Computed values

With r2SCAN+rVV10, we obtain for the etch step (*Si)(*SiH)2Si(OH) + H2O(g) + H2O(g) → (*Si)(*SiH)Si(OH)2 + *SiH2 + H2O(g) (H2O breaking the Si-Si chain bond, with a second H2O as the proton's relay) on Si(110), with one H on each top Si atom (1.25 nm² cell) (remark: its k-points omit Γ, so the gap may be too wide) a highest occupied level of the slab (before the step, relative to vacuum) of -5.38 eV, a lowest unoccupied level of the slab (before the step, relative to vacuum) of -3.31 eV and a highest occupied level of the slab (after the step, with any gaseous product gone, relative to vacuum) of -5.19 eV.
With r2SCAN+rVV10, we obtain for the etch step (*N)3SiF + HF(g) + NH3(g) → (*N)2SiF2 + *NH + NH3(g) (HF breaking the Si-N back bond, with NH3 as the proton's relay) on non-crystalline Si3N4 with surface concentrations [NH2] = 4.3 nm⁻² and [NH] = 4.3 nm⁻² (cleavage of the 1.73 Å bond of the Si initially coordinated by F at 1.60 Å and N at 1.73, 1.76 and 1.78 Å, cell area 1.16 nm²) (remark: one patch of a glass that a learned potential made; one site of one small amorphous model; the surface is metastable, as it has a lower form) a highest occupied level of the slab (before the step, relative to vacuum) of -4.91 eV and a lowest unoccupied level of the slab (before the step, relative to vacuum) of -1.03 eV.
With r2SCAN+rVV10, we obtain for a neutral C atom on Si's site in clean Si(001)-2×1, strained by −1.5% in its plane (2.29 nm² supercell) (remark: its k-points omit Γ, so the gap may be too wide) a highest occupied level of the slab (with C in the third atomic layer (between the dimer rows), relative to vacuum) of -5.31 eV, a lowest unoccupied level of the slab (with C in the third atomic layer (between the dimer rows), relative to vacuum) of -4.71 eV, a highest occupied level of the slab (with C in the third atomic layer (under a dimer row), relative to vacuum) of -5.31 eV and a lowest unoccupied level of the slab (with C in the third atomic layer (under a dimer row), relative to vacuum) of -4.67 eV.
With HSE06//r2SCAN+rVV10, we obtain for bare Ge(100), with buckled dimers (p(2×2)) (1.28 nm² cell) a highest occupied level of the slab (relative to vacuum) of -5.07 eV and a lowest unoccupied level of the slab (relative to vacuum) of -4.41 eV.
Calculations on the etch step (*O)3Ge(OH) + HF(g) + H2O(g) → (*O)3GeF + H2O(g) + H2O(g) (HF replacing OH, with H2O as the proton's relay; Ge in place of the reacting Si atom) on (101) surface of α-cristobalite SiO2 with a single-silanol density of 4.9 nm⁻² (1.63 nm² surface cell) with r2SCAN+rVV10 yield a highest occupied level of the slab (before the step, relative to vacuum) of -8.34 eV, a lowest unoccupied level of the slab (before the step, relative to vacuum) of -1.97 eV, a highest occupied level of the slab (after the step, with any gaseous product gone, relative to vacuum) of -8.27 eV and a lowest unoccupied level of the slab (after the step, with any gaseous product gone, relative to vacuum) of -1.98 eV.
Calculations on initially clean anatase TiO2(101) after substitution of 0.9 O atoms per nm², each by 2 F (1.16 nm² surface cell) with HSE06//r2SCAN+rVV10 yield a highest occupied level of the slab (relative to vacuum) of -8.87 eV and a lowest unoccupied level of the slab (relative to vacuum) of -4.99 eV.
With r2SCAN+rVV10, we obtain for the etch step (*Ge)2SiCl2 + HCl(g) → (*Ge)SiCl3 + *GeH (HCl breaking the Si-Ge back bond; once the site has reacted with 1 HCl) on Cl-covered Si0.5Ge0.5(100) surface (2×1, 1 Cl on each dimer atom) (Si site with initial bond lengths Si-Cl 2.05, 2.07 Å and Si-Ge 2.40, 2.41 Å, breaking the 2.41 Å bond, 1.22 nm² cell) (remark: includes the strain of a crowded layer; its k-points omit Γ, so the gap may be too wide; one random arrangement of the alloy) a highest occupied level of the slab (before the step, relative to vacuum) of -6.29 eV and a lowest unoccupied level of the slab (before the step, relative to vacuum) of -4.81 eV.
Calculations on single-layer MoS2 after substitution of 2 O for each of 11.5 S atoms per nm² (1.40 nm² surface cell) with r2SCAN+rVV10 (remark: a rebuilt layer, which a real surface needn't reach) yield a highest occupied level of the slab (relative to vacuum) of -7.23 eV and a lowest unoccupied level of the slab (relative to vacuum) of -6.30 eV.
With r2SCAN+rVV10, we obtain for an inhibitor layer of tris(dimethylamino)(methyl)silane (bound by SiMe(NMe2)3 + H* → SiC5H15N2* + C2H7N) on amorphous Al2O3 with 7.2 OH per 100 Å² of surface (1.11 nm² supercell, coverage of 0.9 molecules/nm²) (remark: one patch of a glass that a learned potential made; the slab has a lower form) a highest occupied level of the slab (relative to vacuum) of -4.94 eV and a lowest unoccupied level of the slab (relative to vacuum) of -1.77 eV.
With r2SCAN+rVV10, we obtain for HCl/hydroxylated m-HfO2(001), θ(HCl) = 5.7 nm⁻², bridging OH before adsorption 7.6 nm⁻² (1.05 nm² surface cell) (remark: a rebuilt layer, which a real surface needn't reach) a highest occupied level of the slab (relative to vacuum) of -8.24 eV and a lowest unoccupied level of the slab (relative to vacuum) of -4.08 eV.
Calculations on a full inhibitor layer of butanal (bound by butanal + H* → C4H9O*) on hydroxylated ZrO2(-111) in the monoclinic phase, with 4.5 bridging OH/nm² (1.33 nm² supercell, coverage of 3.0 molecules/nm²) with r2SCAN+rVV10 yield a highest occupied level of the slab (relative to vacuum) of -5.80 eV and a lowest unoccupied level of the slab (relative to vacuum) of -1.50 eV.